Calculated properties

MEAM (force field) predicts that Ti (titanium) in P6/mmm, No. 191 ((0001)-plane biaxial strain: -1%) has a wavenumber of the lowest-lying optical phonon at the Brillouin zone centre (negative if imaginary) of 73.18 1/cm.